SrI2 (strontium iodide) (space group Pnma) by HSE06@PBE => computed band gap 4.71 eV
MgGa2GeN4 (space group I-4) by GGA-PBEsol => computed widest gap near the Fermi level 1.939 eV, computed gap between filled and empty levels 1.939 eV
Ag2Ga2SeS3 (space group C2) by rSCAN (remark: doubtful: it includes the strain energy of another functional's geometry) => energy of formation -0.61 eV per atom
Ca2N (dicalcium nitride) (space group R-3m), (11-20)-oriented surface, film 7.2 angstroms in thickness by PET-MAD-S 1.6 (machine-learned potential) => surface energy 0.87 J/m²
monoclinic zirconium dioxide (space group P21/c), (010)-oriented surface, film 7.9 angstroms in thickness by GGA-PBE => electron affinity 1.67 eV [experimental value: ZrO2 (phase not stated): electron affinity = 2.5 eV]
HfOS (hafnium oxysulfide) (space group P213), (001)-oriented surface, film 11.3 angstroms in thickness by DFT-LDA => surface energy 1.93 J/m²
Bi3Se4 (space group R-3m), 2D slab, 2-layer stack by DFT-LDA => density of states within about 0.2 eV of the Fermi level 0.351 states/eV per atom
RuNiGeSi (space group P21), (001)-oriented surface, film 13.9 angstroms in thickness by GGA-PBEsol => density of states within about 0.2 eV of the Fermi level 0.456 states/eV per atom
cubic perovskite CsCdF3 (space group Pm-3m) by PET-MAD-S 1.6 (machine-learned potential) => volume 17.9 Å³ per atom
SnO2 (stannic oxide), slab model of the (100) surface, approximately 11 Å thick by r2SCAN meta-GGA => electron affinity 6.42 eV
Ti2SiGe (space group Pmn21), (100)-oriented surface, film 7.3 angstroms in thickness by r2SCAN meta-GGA => work function 3.94 eV
2H-ScCuO2, (11-20)-oriented surface, film 8.0 angstroms in thickness by GGA-PBEsol => mean distance to the nearest neighbour 1.868 Å, distance between the film's outermost nuclei 6.273 Å, shortest distance between two atoms 1.801 Å
W4Se7Te (space group P3m1), Sb_Se defect (site 2 of 7), 1 in every 28 substituted by PBE+D3(BJ) => substitution energy 2.04 eV
Al6As4SbP (space group C222) by r2SCAN meta-GGA => energy of formation -0.57 eV per atom
PtAu3 (space group C2/m), (010) surface, 4.3 Å film by RPBE => work function 4.63 eV
Li2AlInSe4 (space group I-4) by r2SCAN meta-GGA => volume 24.7 Å³ per atom
SnGeO4 (space group I41md), (110) surface, 9.4 Å film by HSE06@PBE => computed band gap 3.06 eV
HgZnS2 (space group P3m1), (11-20)-oriented surface, film 7.9 angstroms in thickness by GGA-PBE => electron affinity 4.32 eV
r-boron nitride, 2D slab, 3-layer stack by DFT-LDA (remark: doubtful) => ionization potential 6.14 eV
TiSi2 (titanium disilicide) (space group Immm), (010)-oriented surface, film 11.9 angstroms in thickness by r2SCAN meta-GGA => density of states at the Fermi level 0.378 states/eV per atom
PtLi2H2 (space group I4/mmm) by DFT-LDA => volume 9.2 Å³ per atom
Li6ZnO4 (space group P42/nmc), neutral v_O defect, supercell of 44 atoms by GGA-PBE => mean outward shift of the defect site's first shell of neighbours 0.051 Å, largest shift of a host atom 0.398 Å
MoCo3 (space group Pm-3m), (111)-oriented surface, film 8.2 angstroms in thickness by r2SCAN meta-GGA (remark: doubtful) => net moment 0.47 μB per atom
CaAg (space group Cmcm), neutral Ag vacancy, 24-atom cell by GGA-PBE => density of states within about 0.4 eV of the Fermi level 0.559 states/eV per atom